Computed values

Cs2HfI6 [Fm-3m], free carriers (electrons); HSE06 with spin–orbit coupling; thermopower at 600 K for a doping level of 1e+18 cm⁻³: -728 μV/K; thermopower at 600 K for a doping level of 1e+19 cm⁻³: -529 μV/K; thermopower at 600 K for a doping level of 1e+20 cm⁻³: -331 μV/K; thermopower at 600 K for a doping level of 1e+21 cm⁻³: -132 μV/K
2H-LiNbS2, mobile holes (h⁺); r2SCAN with spin–orbit coupling (remark: The undoped crystal's own electrons and holes change the coefficient by 10 μV/K or more up to 10¹⁸ per cm³ at 900 K, and the second set's often at heavier doping and lower temperature too. Those values hang on the gap, and on giving electrons and holes the same relaxation time. r2SCAN usually makes a gap too narrow. HSE06 gives these bands a gap of 1.13 eV); thermopower at 600 K for a doping level of 1e+18 cm⁻³: 508 μV/K; thermopower at 600 K for a doping level of 1e+19 cm⁻³: 314 μV/K; thermopower at 600 K for a doping level of 1e+20 cm⁻³: 141 μV/K; thermopower at 600 K for a doping level of 1e+21 cm⁻³: 64 μV/K
RbVCl3 [P6_3/mmc], calculated at 300 K; r2SCAN+U+rVV10; single-grain lattice thermal conductivity κ_l (a axis, 100 nm grain): 0.42 W/mK; intragrain lattice thermal conductivity along b for a grain size of 100 nm: 0.42 W/mK; lattice contribution to the thermal conductivity along c within one grain of size 100 nm: 2.8 W/mK
KHo(CO3)2 [C2/c]; DFT-r2SCAN (remark: 4f levels left out); energy above hull (E_hull): 0.0 meV per atom; density ρ: 4.19 g/cc
Na4CoTeO6 [P2/c]; r2SCAN+U; specific isochoric heat capacity c_v at T = 298 K: 0.638 J/g·K
K2PbO3 [Cmc21]; DFT-r2SCAN (remark: signs depend on the cell's orientation); ionic Pockels coefficient r42: 0.99 pm/V; ionic Pockels coefficient r23: -0.25 pm/V; ionic Pockels coefficient r51: -0.67 pm/V; ionic Pockels coefficient r13: 0.38 pm/V; ionic Pockels coefficient r33: 0.98 pm/V
In2S3 [Cc]; DFT-r2SCAN; thermal-expansion term (dE_g/dT)_TE at 300 K: 0.01 meV/K; implicit (lattice dilation) part of the zero-point bandgap correction: 5 meV; implicit (lattice dilation) shift of E_g at 300 K from its static-lattice value: 13 meV
Cs2BeF4 [Pnma], electrons; HSE06 with spin–orbit coupling; thermopower at 600 K for a doping level of 1e+18 cm⁻³: -482 μV/K; thermopower at 600 K for a doping level of 1e+19 cm⁻³: -287 μV/K; thermopower at 600 K for a doping level of 1e+20 cm⁻³: -116 μV/K
GaC4N2H4Cl3 [C2/c], free carriers (electrons); r2SCAN with spin–orbit coupling; thermopower at 600 K for a doping level of 1e+18 cm⁻³: -738 μV/K; thermopower at 600 K for a doping level of 1e+19 cm⁻³: -540 μV/K; thermopower at 600 K for a doping level of 1e+20 cm⁻³: -341 μV/K; thermopower at 600 K for a doping level of 1e+21 cm⁻³: -141 μV/K
hexagonal TlNiF3 [P6_3/mmc]; r2SCAN+U; mean Tl on-site force constant: 39 N/m; mean Ni on-site force constant: 212 N/m; mean F on-site force constant: 87 N/m
CsRbAuSb [P2_1/m]; r2SCAN+rVV10; one-dimensional rms displacement of Cs atoms at 0 K: 0.054 angstrom; one-dimensional rms displacement of Rb atoms at 0 K: 0.057 angstrom; one-dimensional rms displacement of Au atoms at 0 K: 0.045 angstrom; one-dimensional rms displacement of Sb atoms at 0 K: 0.047 angstrom
Gd3Ga5O12 [Ia-3d]; DFT-r2SCAN; mean coefficient of linear thermal expansion at 1000 K: 8.9 ppm/°C; mean coefficient of linear thermal expansion at 1300 K: 9.0 ppm/°C